| Compound | Space group | Case | Functional | Remark | Result |
|---|---|---|---|---|---|
| loss of H⁺ from [Co(C₃H₄N₂)₂(H₂O)₄]²⁺ to form [Co(C₃H₄N₂)₂(OH)(H₂O)₃]⁺ in aqueous solution | - | ligand, in any protonation state: pyrazole | LC-ωPBE-D3(BJ)/SMD//B3LYP-D4 with no outer waters and a literature proton hydration energy | the same calculation in ωB97M-V/SMD missed its lab check; the method's mean absolute error on like measurements is 4.1 log units | pKa at 25 °C 11.9 |
| 4H-SiC | P63mc | interstitial Rh, 4H polytype, charge +2, spin 1/2, about Cs symmetry, nucleus: Si with 4 C at 1.87 to 1.89 Å, 3.74 Å from the atom with the most spin | HSE | the isotropic part lacks core polarization | principal ²⁹Si hyperfine value (smallest in size) -17.0 MHz; principal ²⁹Si hyperfine value (middle in size) -17.2 MHz; principal ²⁹Si hyperfine value (largest in size) -23.4 MHz |
| bixbyite In2O3 | Ia-3 | Al on In's site next to Mo on In's site, charge +1, spin 1, on the In site with 6 O at a mean 2.18 Å and the In site with 6 O at a mean 2.19 Å, about C1 symmetry, nucleus: Al with 6 O at 1.94 to 2.15 Å, part of the defect, 3.3 Å from the atom with the most spin | r2SCAN on HSE06 geometries | - | quadrupole coupling eQVzz/h of ²⁷Al 4.66 MHz; net spin on the atom (in its Voronoi cell) 0.007 electrons |
| one CO molecule on free-standing graphene with a six-atom hole (one ring) | - | dissociated and chemisorbed | HSE06-D3(BJ) on r2SCAN+rVV10 geometries | one such state, which may not be the lowest; the spin state depends on the k-mesh | net spin moment 2 μB; size of the largest atomic moment that opposes the main one (in its PAW sphere) 0.53 μB; size of the largest atomic moment (in its PAW sphere) 0.80 μB |
| bare MgO(100) | - | ordered monolayer of the phosphonic acid C10H6F17O3P (R-PO(OH)2 → RPO3H* + H*, R = 1H,1H,2H,2H-perfluorodecyl, H* on a surface anion), 3.79 molecules per nm², 2 per cell | rev-vdW-DF2 | this kind of calculation missed its lab check; protons moved, so the layer isn't quite the equation's product; the molecules pull a cation off the surface, and may etch it | monolayer thickness (from the uncoated surface's top atom to the molecules', not counting H) 16.3 Å |
| polar orthorhombic (Pca21) ZrO2 with Er on 6.25% of the cation sites and compensating vacancies on 1.56% of the O sites | - | clamped to the polar phase's (001) plane at -2% biaxial strain, in its own lowest orientation, one quasi-random Zr30Er2O63 cell | HSE06 on r2SCAN+rVV10 geometries | not checked against measurements; 4f levels left out | highest filled level relative to the polar Pca21 film's (aligned at the anions) -0.07 eV; lowest empty level relative to the polar Pca21 film's (aligned at the anions) -0.05 eV |
| bromellite (BeO) | - | boron substituting for beryllium (B_Be), net spin 1 μB at charge -2 and 0 μB at charge -3, in a metastable form at charge -2 | HSE | one charge is never the lowest (negative U); one vibration describes it poorly; such values missed their lab check | Huang Rhys factor (charge -2, from the geometry of charge -3) 34; effective phonon energy (charge -2, along the -2/-3 configuration coordinate) 66 meV; Huang Rhys factor (charge -3, from the geometry of charge -2) 32; effective phonon energy (charge -3, along the -2/-3 configuration coordinate) 72 meV; emission width at 0 K (hole capture at charge -3) 0.72 eV |
| wurtzite AlN | P63mc | Mg on Al's site next to Si on Al's site, charge +1, spin 1/2, about C1 symmetry, nucleus: N with 4 Al at 1.89 to 1.90 Å, 2.91 Å from the atom with the most spin | HSE | - | isotropic ¹⁴N hyperfine coupling a 2.48 MHz; axial ¹⁴N hyperfine coupling b (A∥ = a + 2b) 3.27 MHz; quadrupole coupling eQVzz/h of ¹⁴N 0.40 MHz; field-gradient asymmetry η 0.21; net spin on the atom (in its Voronoi cell) 0.058 electrons; net s spin on the atom (in its PAW sphere) 0.002 electrons |
| amorphous indium-gallium oxide (1:2 In:Ga) | - | O atom (neighbours Ga at 1.83 Å (which has 4 O), In at 2.04 Å (5 O), In at 2.12 Å (5 O); 2.56 Å from the defect) at interstitial H (charge -1; as H on metal; nearest metals Ga at 1.7 Å, In at 1.9 Å, Ga at 3.1 Å, Ga at 3.2 Å and In at 3.2 Å) | r²SCAN | such values missed their lab check; a learned potential made the glass; usually not the lowest form at this charge; includes a lasting rearrangement of the glass | quadrupole coupling C_Q of ¹⁷O 5.50 MHz; field-gradient asymmetry η 0.34 |
| a-SiO₂ with 2.1 OSiMe3/nm² and 2.1 OH/nm² | - | C atom (in C2H4O; bonded to 3 H and C) of reacted MeCHO (turned into C3H7O (with CH3 from the slab, on Si)), coverage 0.69 per nm² | r2SCAN on r2SCAN+rVV10 geometries | one small patch, and a learned potential made the glass; the surface is metastable, as it has a lower form; other products may be lower | Bader charge of C (ground state) 0.05 e; Bader charge of C (with the core hole, counting its charge) -1.10 e; adsorbate's gain of Bader electrons with the core hole (which overstates the charge transfer) 0.23 |
| reaction 1/2 [ScBr3]2(g) + 5/2 SiH3N(CH3)2(g) → ScSi(s) + 5/2 CH3NCH2(g) + 3/2 SiBr2(g) + 5 H2(g) | - | - | optB88-vdW//rev-vdW-DF2 | this method missed its lab check, putting depositions too far uphill | electronic reaction energy 7.02 eV; reaction free energy with each gas at 1 bar (200 °C) 2.72 eV; reaction free energy with each gas at 1 bar (300 °C) 1.97 eV; reaction free energy with each gas at 1 bar (400 °C) 1.20 eV |
| non-crystalline WO₃ | - | reaction W-O + H2 → W-H + H-O of one molecule with one W-O bond, at one 1.83 Å bond picked as typical, with the attacked W bonded to 6 O, and the leaving O to 2 W at an angle of 112° to the bond | rev-vdW-DF2 on r2SCAN+rVV10 geometries | the same calculation in r2SCAN+rVV10 missed its lab check on reaction energies; a learned potential made the glass; its cells are open ones, with large voids; the search is unsure in glasses with a metal; reducing the cations instead may be far more favourable; the attacked bond doesn't fully break | reaction energy (from the free gas and the empty glass, negative if favourable) 0.88 eV |
| hexagonal La2O3 | P-3m1 | Hf on La's site next to Sr on La's site, charge +1, spin 1/2, about C1 symmetry, nucleus: La with 8 O at 2.34 to 2.86 Å, 2.81 Å from the atom with the most spin | PBEsol on HSE06 geometries | a lower, rearranged state exists | net spin on the atom (in its Voronoi cell) -0.005 electrons |
| polar orthorhombic Hf₀.₅Zr₀.₅O₂ with Sn substituting for 6.25% of the cations | - | (001) film at -2% biaxial strain, one quasi-random Hf15Zr15Sn2O64 cell, uniform polarization reversal through the tetragonal structure | r2SCAN+rVV10 | - | volume per cation site (at the transition state) 32.63 Å³; theoretical band gap (at the transition state) 4.6 eV |
| reaction Al(CH3)3* → Al(CH3)2* + CH3* on Al/Ni-terminated NiAl(110) precovered with 1.2 dmap per nm² | - | 1.64 nm² cell, dmap: 1-dimethylamino-2-propoxide | rev-vdW-DF2 | this method missed its lab check on clean surfaces' barriers; counts from the reactant's rearranged layer; the top may be too high, as its layer is in a higher form than the reactant's; the search may have missed a lower arrangement of the layer; it binds differently on the clean surface; the clean surface's cell may differ in width | energy of the transition state less that on the clean surface, both relative to the gas 0.20 eV |
| Pca2_1 Hf₀.₅Zr₀.₅O₂(001) ferroelectric capacitor with RuAl(110) top and bottom electrodes in short circuit | - | 8 cation planes thick, ordered alloy, CsCl-type RuAl strained to fit the film, abrupt single-domain model, polarization counted from cubic fluorite, with 1/2 O removed and 1/2 N added for each outermost cation at its top interface, polarized away from the top interface, at the interface that the polarization points toward | r2SCAN+rVV10 | not checked against measurements; the film reconstructed here | areal density of contacts from the film's O to the electrode's Al 5.0 per nm²; shortest length of contacts from the film's O to the electrode's Al 1.83 Å; mean length of contacts from the film's O to the electrode's Al 1.91 Å; areal density of contacts from the film's O to the electrode's Ru 7.6 per nm²; shortest length of contacts from the film's O to the electrode's Ru 2.17 Å; mean length of contacts from the film's O to the electrode's Ru 2.33 Å |
| amorphous indium-gallium oxide (1:1 In:Ga) | - | In atom (bonded to 5 O and 1 H; to 5 O without the defect; 1.94 Å from the defect) at an O vacancy holding two H (charge 0; as two H on metals; the missing O was bonded to 2 In and 2 Ga; nearest metals Ga at 2.2 Å, Ga at 2.2 Å, In at 2.3 Å, In at 2.8 Å and In at 3.4 Å) | r²SCAN | not checked against measurements; a learned potential made the glass; with the core hole its sign may differ | initial-state In 1s binding-energy shift (relative to its element's mean in the defect-free film) -0.33 eV; initial-state In 1s binding-energy shift (relative to the same atom without the defect) -0.24 eV |
| wurtzite ZnO | - | sulfur-nitrogen pair (S_O–N_O), charge +2, C1 symmetry, atom: the defect's N, with 1 S and 3 Zn as neighbours | r²SCAN | - | single-atom (Einstein) wavenumber (stiffest axis, with all other atoms held) 620 cm-1; single-atom (Einstein) wavenumber (middle axis, with all other atoms held) 476 cm-1; single-atom (Einstein) wavenumber (softest axis, with all other atoms held) 389 cm-1 |
| decomposition of surface-bound CH₃CH(CH₃)OH to surface-bound CH₃CH(CH₂)OH and H on Rh(111) with 9.9 coadsorbed F atoms per nm² | - | 1.01 nm² cell | harmonic transition-state theory on optB88-vdW//rev-vdW-DF2 | the same calculation in rev-vdW-DF2 missed its lab check on clean surfaces' barriers; any barrier to entering the layer is left out; may be too fast, as any rise to the separated fragments isn't counted | log10 of the reaction probability per collision from the gas (300 °C, if the layer doesn't block it) 0.0 |
| system of one N atom and an unsupported 1H-WS₂ monolayer with one vacant S site in its upper face | - | where it lands from below | RPBE-D3(0) on r2SCAN+rVV10 geometries | - | net spin moment 1 μB |
| fourth transition state in the aqueous cleavage of the Si-O bond of Si(NH2)2(OH)-OSiH3 (a cluster model of silicon oxynitride) by two HF | - | 3 further explicit waters, etchant at 1 mol/L, its parts already together, associative path; at this point: H transfer | ωB97M-V/SMD//B3LYP-D4 | - | Si-O Wiberg bond order (bond to the leaving group) 0.45; intrinsic atomic orbital charge on the central Si 1.83 e; intrinsic atomic orbital charge on the leaving O -0.90 e |
| gaseous Ni((CH3)3CNH)Cl | - | - | PBE0-D3(BJ)//ωB97X-D3(BJ) | the singlet is spin-contaminated, so the true gap may be twice this | energy of the singlet relative to the triplet 39.4 kJ/mol |
| the aqueous cleavage of the Si-Br bond of Si(SiH3)3-Br (a cluster model of silicon after a halogen's etch) by water (helped by HF) | - | 3 further explicit waters, etchant at 1 mol/L, associative path | r2SCAN-D4/SMD//B3LYP-D4 | this method missed its lab check; another of the molecules may react from a side branch more easily; rough, as its top isn't a saddle | Gibbs energy barrier at 25 °C (largest rise from the reactants or any minimum reached first) 37.8 kJ/mol; log10 of the Eyring rate per bond in s⁻¹ (25 °C, 1 mol/L of etchant) 6.2 |
| Pb2ZrTiO6 | R3m | Co on Ti's site | r²SCAN | - | unpaired electrons (charge +4) 3; unpaired electrons (charge +1) 2; unpaired electrons (charge 0) 1; unpaired electrons (charge -1) 0.0; unpaired electrons (charge -2) 3; local moment on the Co atom (charge +4, in its PAW sphere) 1.18 μB |